Computed values

compound, system, method, remark, Hf 4f7/2 XPS peak position on a binding-energy scale zeroed at the adsorbate-free surface's vacuum level and calibrated with one measured line [eV]
surface-fluorinated (-111)-oriented monoclinic HfO2 (fluorine areal density 18.3 nm⁻²), "surface Hf atom (bonded to 3 O and 3 F, and to N of the adsorbate; 2.2 Å below the adsorbate-free surface's top heavy atom) beside intact adsorbed aniline, coverage 0.76 per nm²", r2SCAN ΔSCF on r2SCAN+rVV10 geometries, "its lab check passed, but had no case like this; the surface is metastable, as it has a lower form; its calibration, in a metal, may not carry over; a bond of the surface opens; less sure, as electrons probably drifted into a level that the hole pulls down; less sure for a transition metal in a compound", 24.41